Calculated properties

Calculations on one impact of a neutral 15 eV He atom on adsorbate-free W(100) (target at 0 K, bombarded at normal incidence, line of incidence 1.63 Å from W in the surface plane and 1.06 Å from W 1.5 Å beneath it, depth zero at the highest host atom, negative on the vacuum side) with r²SCAN molecular dynamics (remark: one trajectory, not a mean) yield a slab kinetic energy at 16.3 fs of 0.10 eV, a slab kinetic energy at 20 fs of 0.42 eV, a slab kinetic energy at 23.6 fs of 0.70 eV, a slab kinetic energy at 32.7 fs of 1.82 eV, a slab kinetic energy at 69 fs of 3.15 eV and a slab kinetic energy at 100.7 fs of 2.61 eV. With B2GP-PLYP-D3(BJ)//ωB97X-D3(BJ), we obtain for gaseous RhOF2 (name: difluorooxorhodium) (remark: not checked against measurements; the double hybrid and the other functionals disagree; spin-contaminated; an electronic state is unsure) a vertical electron detachment energy of the anion of 4.70 eV. Calculations on iodoethane adsorbed on Ru(0001) (clean surface) (in-plane cell area 1.01 nm², pressure of the gas 10 Pa) with transition-state theory on optB88-vdW//r²SCAN+rVV10 (remark: not checked against measurements) yield a log10 θ_eq of the intact molecule at 250 °C, neglecting reactions of -0.1. With HSE06 (relaxed in HSE06), we obtain for one added water molecule (whole or as two hydroxyls) in amorphous In-Zn oxide (In:Zn = 1:1) (at a site beside a void where it rests at charge 0 as two hydroxyls, with O bonded to Zn at 1.99 Å, Zn at 2.12 Å, Zn at 2.47 Å, and O bonded to Zn at 2.02 Å, In at 2.22 Å, Zn at 2.36 Å) (remark: a learned potential made the glass; not checked against measurements, and a related check on crystals missed; one site in one model) an energy of the hydroxyl pair with respect to the undissociated molecule of -0.83 eV.